DFT-PBEsol gives tetragonal NZr2 (space group P42/mnm, tetragonal) an incompressibility of 188 GPa. PET-MAD-S 1.6 (machine-learned potential) predicts that cubic V3Zr (space group Fm-3m, cubic) has an incompressibility of 119 GPa.